We ran r²SCAN on Sc4AsTe2Se (P2/m, #10) and found that its dNN(Sc–As) is 2.66 Å, its dNN(Sc–Se) is 2.72 Å and its dNN(Sc–Te) is 2.96 Å.